{"formula": "bare monoclinic-phase HfO2 (001) substrate", "case": "N atom (bonded to N) of intact adsorbed N2, adsorbate coverage of 0.95 per nm²", "xc": "r2SCAN on r2SCAN+rVV10 geometries", "remark": "the surface is metastable, as it has a lower form; less sure, as electrons probably drifted into a level that the hole pulls down", "Bader charge on core-ionised N, counting the hole's positive charge [e]": -0.46, "increase in the adsorbate's Bader electron population with the core hole (an overestimate of the charge transfer)": 0.60}
{"formula": "(111)-oriented TiN with one NH on every N site of the next growth layer", "case": "surface N atom (bonded to 3 Ti, and to Ti of the adsorbate; 0.1 Å above the adsorbate-free surface's top heavy atom) beside the adsorbed product of the step N-TiCl3* + H → N-TiCl2* + HCl (earlier: TiCl4 binds at N-H and loses Cl as HCl), adsorbate coverage of 1.08 per nm²", "xc": "r2SCAN on r2SCAN+rVV10 geometries", "remark": "an idealized termination; the product may have lower forms", "ground-state q_Bader(N) [e]": -1.48, "Bader charge on core-ionised N, counting the hole's positive charge [e]": -1.30}